Calculated properties

According to rev-vdW-DF2, Al8O7Cl8 in Cmm2 has a formation energy of -2.36 eV/atom.

At the r2SCAN+rVV10 level, NaTa3N4 in P6_3/mmc shows a formation energy of -1.12 eV/atom.

According to r2SCAN, LuFe2P2(116) surface in I4/mmm (non-spin-polarized) has a surface energy of 1.82 J/m2.

At the HSE06 level, Tl3In3Al2S8 in Cc shows a calculated band gap of 2.36 eV.